Calculations on Ga6Y2La [P6/mmm, No. 191] with r2SCAN meta-GGA yield a mean La Bader volume of 22.9 Å³, a mean Y Bader volume of 17.6 Å³ and a mean Ga Bader volume of 23.2 Å³. Calculations on ordered Hg0.5Cd0.5S [Pna21, No. 33] with r²SCAN+rVV10 yield an effective mass of holes in the a direction of 0.93 m_0, a hole effective mass along the b axis of 0.93 m_0 and a hole effective mass along c of 1.4 m_0.